Calculated properties

DFT (r2SCAN) gives TeIBr in P2₁/m a field gradient Vzz at I of 105.26 10²¹ V/m², an asymmetry η of the gradient at I of 0.02 and a frequency of ¹²⁷I's highest NQR line of 525.3 MHz. DFT (r2SCAN) gives NbS₂ICl in P-1 a field gradient Vzz at I of -42.68 10²¹ V/m², an asymmetry η of the gradient at I of 0.64 and a frequency of ¹²⁷I's highest NQR line of 199.2 MHz. DFT (r2SCAN) predicts that CsICl2 in R-3m has a field gradient Vzz at I of 177.62 10²¹ V/m², an asymmetry η of the gradient at I of 0.00 and a frequency of ¹²⁷I's highest NQR line of 886.4 MHz.